Calculated properties

TiLaO2Se in P4/mmm was studied in MACE-MPA-0 (machine-learned potential), where its elastic constant C44 equals 7.01 GPa and its Poisson's ratio (Hill average) equals 0.370.